Simulation summary

Calculations on WMoRhPt (space group Pmmm) with MS2 (remark: doubtful: it includes the strain energy of another functional's geometry) yield a ΔH_f of -0.26 eV/atom.

With HSE06, we obtain for ordered In0.5Al1.5NAs (space group P3m1) a ΔH_f of -0.42 eV/atom.

With r²SCAN+D4, we obtain for Li2TlPO4 (space group I-42m) a ΔH_f of -2.19 eV/atom.

Calculations on Sc3HgGa2 (space group P4/mmm) with GAM yield a ΔH_f of -0.44 eV/atom.

With MACE-MPA-0 (machine-learned potential), we obtain for ordered PbGe0.75Sn0.25 (space group Cm) (remark: doubtful: it relaxed to a cell whose proportions differ from the given one's by over 8%) a ΔH_f of 0.23 eV/atom.

Calculations on MgMnNi4Au2N2 (space group I4/mmm) with r²SCAN (remark: not the ground state) yield a ΔH_f of -0.28 eV/atom.

Calculations on ordered Si2.25Ge0.75N4 (space group P1) with LDA (remark: doubtful: it includes the strain energy of another functional's geometry) yield a ΔH_f of -1.23 eV/atom.

Calculations on Hf2GeN4 (space group P-3m1) with r²SCAN (remark: doubtful) yield a ΔH_f of -0.89 eV/atom.